| formula | space group | system | functional | remark | result |
|---|---|---|---|---|---|
| La6As2Se3S | C2 | on the lattice of La6P2Se3S | PBEsol | - | mean density of states in a window of roughly ±0.4 eV centred on EF 0.468 states/eV per atom |
| Ru3Ta5 | P4/mmm | - | PBEsol | - | cell volume per atom 16.0 Å^3/atom |
| GaAl2P2Sb | I-4m2 | at 2 GPa | PBEsol | - | lowest optical phonon frequency at Γ (imaginary shown as negative) 67.03 cm^-1; average κL at 300 K 21.83 W/m-K; lattice thermal conductivity κ⊥ (normal to c) at 300 K 25.48 W/m-K; direction-averaged lattice contribution to the thermal conductivity at 300 K with every element isotopically pure 22.32 W/m-K |
| ordered ZrI0.5Cl0.5Br2 | Pm | - | r2SCAN+D3(BJ) | - | cell volume per atom 32.3 Å^3/atom |
| Cu4MgSc | F-43m | on the lattice of MgYCu4 | PBEsol | - | calculated band gap 0.00 eV |
| Ti3AgN2 | P63/mmc | - | MACE-MPA-0 (machine-learned potential) | - | bulk modulus B 159 GPa |
| In7Zn2 | P-31m | on the lattice of In7Pb2 | PET-OMat-S (machine-learned potential) | without LO-TO splitting | top zone-centre optical mode 83 cm^-1 |
| FrK3Br4 | Cmmm | - | r2SCAN | doubtful | hole conductivity effective mass (directional harmonic mean) 1.467 m0 |
| Cs2BrClF4 | P2/m | - | r2SCAN+D3(BJ)-ATM | - | formation enthalpy -1.93 eV/atom |
| AgAuTe2 | C2/m | - | LDA | - | mean density of states in a window of roughly ±0.2 eV centred on EF 0.311 states/eV per atom; Fermi-surface average of vF 6.472 10⁵ m/s |
| BaCaAs2 | P-6m2 | -1% uniaxial strain along [1-100] | PBEsol | - | cell volume per atom 30.3 Å^3/atom |
| ordered Mg0.25Cd0.75S0.5Se0.5 | Fmm2 | - | PBEsol | - | transverse wave speed cT in a polycrystalline solid 1.861 km/s; Debye characteristic temperature from elastic data 211.2 K |
| CdCl3Fr | Pm-3m | +0.75% shear strain between [110] and [001] | HSE06 | - | calculated lowest direct band-gap energy E_dir 3.549 eV |
| GeSe2 | R-3m | on the lattice of PtSe2 | rVV10 | - | mean nearest-neighbour distance 2.656 angstrom; average Ge-site bond length (6 nearest neighbors) 2.656 angstrom |
| PbS | P21/m | at 1.5 GPa | r2SCAN | - | largest S–ligand distance in the first coordination shell 3.221 angstrom; ΔV/V -5.720 % |
| CTa2 | R-3m | - | HSEsol | - | mean density of states in a window of roughly ±0.2 eV centred on EF 0.470 states/eV per atom; Fermi-surface average of vF 4.345 10⁵ m/s |